Simulation summary

According to LAK on r²SCAN geometries, an O atom (bonded to 2 In and 1 Ga; to 2 In and 2 Ga without the defect; 2.90 Å from the defect) at an O vacancy holding one H (charge +1; as H on metal; the missing O was bonded to 1 In, 2 Ga and 1 Zn; nearest metals Ga at 1.9 Å, In at 2.4 Å, Zn at 2.5 Å, Ga at 2.6 Å and Ga at 3.5 Å) in amorphous In-Ga-Zn oxide (In:Ga:Zn = 3:2:1) (remark: such values missed their lab check; a learned potential made the glass) has a ¹⁷O quadrupole coupling C_Q (eQV_zz/h) of 1.66 MHz.